DFT results

Ti2NbSnS8 (titanium niobium tin sulfide) (space group P-1)
functional: PBE+D3(BJ)
E_f: -1.05 eV atom⁻¹

intermetallic MoRu(11-20) surface (space group P-6m2), thickness t = 9.6 Å
functional: LDA (VWN)
D(E) averaged from about 0.2 eV below to about 0.2 eV above EF: 1.029 states/eV per atom

wolframite WNiO4(0 0 1) surface, thickness t = 7.3 Å
functional: HSEsol
remark: not the ground state
magnetic moment: 0.33 Bohr magnetons per atom

PtIrSi2 (platinum iridium silicide) (space group Pmn21), (1 0 0) facet, thickness t = 3.5 Å
functional: DFT (PBEsol)
mean NN distance: 2.364 Å
slab thickness between the outermost nuclei: 2.439 Å
shortest interatomic distance: 2.364 Å

C54 TiSi2 (space group Fddd), under -3% of biaxial strain in the (010) plane
functional: DFT-LDA
D(E) averaged from about 0.4 eV below to about 0.4 eV above EF: 0.347 states/eV per atom

BaCd2SbBi(11-20) surface (space group P3m1), thickness t = 4.9 Å
functional: DFT (PBE)
conduction band minimum below the vacuum level: 2.97 eV

2H-TaS2, 2D form, 3L
functional: PBE+D3(BJ)
cleavage energy Ecl: 0.55 J/m²

In2NP (space group P3m1)
functional: DFT (PBE)
cell volume per atom: 21.0 A^3/atom